Calculated properties

Q: What does PBEsol give for FeCoAl2 (space group P4/mmm) (P4/mmm site ordering, fraction of unlike pairs = 67%)?
A: The net magnetic moment is 0.1 μB/atom.

Q: What does r2SCAN give for Sr2NiO3Br (space group P4/nmm) (at the lattice parameters of Sr2NiO3Cl)?
A: The net magnetic moment is 0.1 μB/atom.

Q: What does r2SCAN give for gadolinium disilicate (space group C2/m)?
A: The net magnetic moment is 1.3 μB/atom.

Q: What does HLE17 give for Re2Co3Zn (space group P-3m1)?
A: The net magnetic moment is 1.0 μB/atom.